Q: What does r²SCAN with HSE06 band edges give for a V$_3$Si contact to BeTe(001) (remark: this method failed a lab check: a barrier's change between two contacts on one III–V crystal; this method failed a lab check: a barrier's change between two nitrides or other such compounds on Si or Ge)?
A: The barrier height Φ$_{Bn}$ is 1.74 eV and the barrier height Φ$_{Bp}$ is 0.67 eV.

Task: estimate the r²SCAN+rVV10 with HSE06 band edges result for the Ti(0001)/4H-type SiC(11$\bar{2}$0) interface.
Answer: barrier height Φ$_{Bn}$ 1.29 eV
In experiments on Ti on SiC (6H), the Schottky barrier for electrons is 1.09 eV ((000-1) face, 300 K, n-type, C face, C-V).

Task: estimate the r²SCAN+rVV10 result for hexagonal TaSi$_2$(0001)/rhombohedral ZnPtF$_6$(01$\bar{1}$2).
Answer: minimum interfacial distance 1.63 Å and potential step due to the interface dipole -2.63 eV

Q: What does HSE06 give for Al(001) contact on Ge(001) with interfacial Ge replaced by S (at a coverage of 1.55 × 10¹⁴ atoms cm⁻²) (remark: another sort of site lies lower; an idealized interface; the same calculation in r2SCAN failed its lab check)?
A: The n-type Schottky barrier Φ$_{Bn}$ is 0.30 eV and the Schottky barrier height to p-type material, φ$_{Bp}$ is 0.45 eV.

Task: estimate the r2SCAN result for La$_3$Sc/a-ZrO$_2$ (remark: a learned potential made the glass).
Answer: work function of the metal surface exposed by separating the interface 2.926 eV

Q: What does r²SCAN+rVV10 give for tetragonal InGaAs$_2$(100) [zincblende (110)]/triclinic Te$_3$SeO$_8$(001)?
A: The work of separation is 0.23 J/m2, the minimum interfacial distance is 2.25 Å and the potential step due to the interface dipole is 0.74 eV.

Q: What does r²SCAN+rVV10 give for cubic ZrRu(110)/cubic LaAlO$_3$(110) (remark: this method failed a lab check: work of separation)?
A: The work of separation is 1.94 J/m2.

Q: What does r²SCAN with HSE06 band edges give for Sr$_3$Al/a-Al$_2$O$_3$ (remark: a learned potential made the glass; doubtful)?
A: The barrier height Φ$_{Bp}$ is 5.112 eV.